With HSE06 hybrid DFT, we obtain for Pt2CoNi (C2/m) (remark: without LO-TO splitting) a top zone-centre optical mode of 240 cm^-1. Calculations on intermetallic Ru2Ni (P-3m1, no. 164) with PET-OMat-S (machine-learned potential) (remark: without LO-TO splitting) yield a top zone-centre optical mode of 240 cm^-1. Calculations on BaSr5SSe3Te2 (Cm, no. 8) (uniaxial [100] strain of -2.4%) with SevenNet-0 (machine-learned potential) (remark: without LO-TO splitting) yield a top zone-centre optical mode of 181 cm^-1. Calculations on ordered Mg0.25Cd0.75S (P3m1, no. 156) with DFT (PBEsol) (remark: without LO-TO splitting) yield a top zone-centre optical mode of 355 cm^-1. With HSE06+D3(BJ), we obtain for C6N4 (P21/c, no. 14) (external pressure of 0.5 GPa) (remark: without LO-TO splitting) a top zone-centre optical mode of 2393 cm^-1. With HSE06 hybrid DFT, we obtain for NbZr2 (P6/mmm) (remark: without LO-TO splitting) a top zone-centre optical mode of 171 cm^-1. Calculations on the tantalum telluride Ta3Te4 (P63/m, no. 176) with PET-MAD-S 1.6 (machine-learned potential) (remark: without LO-TO splitting) yield a top zone-centre optical mode of 213 cm^-1. Calculations on intermetallic Sc3Zn2Al (P-3m1, no. 164) with r2SCAN meta-GGA (remark: without LO-TO splitting) yield a top zone-centre optical mode of 324 cm^-1.